Simulation summary

GGA-PBE run on CsCl-type ruthenium monosilicide(110) surface finished: vacuum work function = 4.93 eV